Simulation summary

- CeBiO2Cl2 (P4mm): DFT-HSE06 computed smallest direct gap 2.14 eV